Computed values

Calculations on Hf1 O4 Sn1 in Pmmm with r²SCAN+D3(BJ)-ATM yield a calculated energy gap of 2.79 eV.
With optB88-vdW, we obtain for Mg3 N2 in P6_3/mmc (+3% biaxial strain parallel to (0001)) a V/N of 13.6 Å³/atom.
Calculations on In1 Ir1 Rh1 Ti1 in I-4m2 (-1% biaxial strain parallel to (001)) with SCAN yield a DOS near EF (about ±0.2 eV) of 0.281 states/eV per atom and an average band velocity magnitude at EF of 6.878 10⁵ m/s.
Calculations on Y2Si3 in Fdd2 (on the lattice of Sc2Si3) with DFT (r2SCAN) yield a λe-ph of 0.226 and an electron mean free path at 300 K of 10.33 nm.
With r²SCAN+D3(BJ), we obtain for ordered SnP0.5As0.5 in R3m a calculated energy gap of 0.95 eV.
With DFT (PBEsol), we obtain for Be1 C1 N2 in I-4m2 a static dielectric constant ε0 of 6.5.
With hybrid DFT (HSE06), we obtain for Ni1 Rh1 Y1 in Imma (remark: doubtful: it includes the strain energy of another functional's geometry) a formation energy of -0.63 eV atom⁻¹.
With PET-OMAD-S (machine-learned potential), we obtain for P3 Sc4 Se1 in Pm-3m a longitudinal wave velocity of the polycrystalline aggregate of 6.662 km/s, a transverse sound velocity vt of the polycrystalline aggregate of 3.971 km/s and a Debye temperature (elastic) of 495.8 K.
Calculations on ordered NaMgSb0.5As0.5 in P4/nmm ((2+2) SL) with DFT (PBEsol) yield a second-order elastic constant C44 of 14.29 GPa, a Poisson's ratio from the Hill-averaged bulk and shear moduli of 0.260, a longitudinal wave velocity of the polycrystalline aggregate of 4.152 km/s, a transverse sound velocity vt of the polycrystalline aggregate of 2.364 km/s and a Debye temperature (elastic) of 267.9 K.
Calculations on Mn1 N1 Ni2 Pt1 in P4/mmm with DFT (r2SCAN) yield a magnetic moment per atom of 0.19 μB per atom.
With DFT (r2SCAN), we obtain for Al1 In2 P2 Sb1 in P3m1 a minimum optical phonon frequency ω_min at the Γ point (imaginary modes negative) of 40.62 1/cm.
With MS-PBEl, we obtain for Ga2 P1 Ti6 in P-62m a formation energy of -0.69 eV atom⁻¹.
With hybrid DFT (HSE06), we obtain for Cd1 Hf1 N2 in I-42d (fixed ZnHfN2 cell) a calculated smallest valence-to-conduction band gap at the same k-point of 3.793 eV.
With hybrid DFT (HSE06), we obtain for Tc2As3P5 in P1 a formation energy of -0.39 eV atom⁻¹.
Calculations on Al1 Cu2 Ti1 in F-43m with SOGGA11 yield a formation energy of -0.15 eV atom⁻¹.
With DFT (r2SCAN), we obtain for ordered Ta3Se0.5S0.5 in Pm-3 (remark: doubtful: the cell and its end members may not have kept one structure) an enthalpy of mixing ΔH_mix from the Pm-3n end members Ta3Se and Ta3S of 6.333 meV/atom.
With DFT (PBEsol), we obtain for CdB2ZrS3O3 in P1 a V/N of 17.0 Å³/atom.
With DFT (LDA), we obtain for Ge2 La1 Pd1 Si1 in I4mm a formation energy of -0.77 eV atom⁻¹.
Calculations on ordered Cd0.5Zn0.5Te in R3m with DFT (r2SCAN) yield a V/N of 31.8 Å³/atom.
With r²SCAN+D3(BJ)-ATM+SOC, we obtain for Cu2SbPS8 in C2 a formation energy of -0.17 eV atom⁻¹.
With DFT (PBEsol), we obtain for Al1 In1 Se2 Sr1 Te2 in Pnc2 a bulk modulus B0 of 27 GPa.
With hybrid DFT (HSE06), we obtain for Ca1 Ni1 P2 Pd1 in I-4m2 a DOS near EF (about ±0.2 eV) of 0.312 states/eV per atom.
With DFT (LDA), we obtain for Co3 Cu1 Nb1 Ta1 in R3m a V/N of 12.2 Å³/atom.
Calculations on F1 Na3 Te1 in Pm-3m (ε_[111] = +2.4%, uniaxial) with SCAN0 yield a calculated energy gap of 4.22 eV.
Calculations on ordered Sc0.25Al0.75N in Amm2 (under an applied pressure of 4 GPa) with DFT (r2SCAN) yield a V/N of 11.2 Å³/atom.
Calculations on O5 Pb1 Ti2 in Pmmn (under an applied pressure of 3 GPa) with DFT (r2SCAN) yield a V/N of 12.1 Å³/atom.
Calculations on Ag3 I5 In2 in C2/m with DFT (PBEsol) yield a bulk modulus B0 of 29 GPa.
Calculations on FeAlF5 in Immm with AM05+U yield a largest atomic spin magnetic moment of 3.806 μ_B.
With DFT (PBEsol), we obtain for H1 Na1 Te1 in C2 an average Te-site bond length (first coordination sphere) of 1.693 Å.
Calculations on Au1 K1 Te1 in P6_3/mmc with DFT (PBEsol) yield a second-order elastic constant C44 of 10.63 GPa, a Poisson's ratio from the Hill-averaged bulk and shear moduli of 0.276, a longitudinal wave velocity of the polycrystalline aggregate of 2.888 km/s, a transverse sound velocity vt of the polycrystalline aggregate of 1.607 km/s and a Debye temperature (elastic) of 170.1 K.
With hybrid DFT (HSE06), we obtain for Ti3Ni in Pm-3n a V/N of 14.8 Å³/atom.
Calculations on Au1 K1 P2 in Cm with TM yield a calculated smallest valence-to-conduction band gap at the same k-point of 1.274 eV.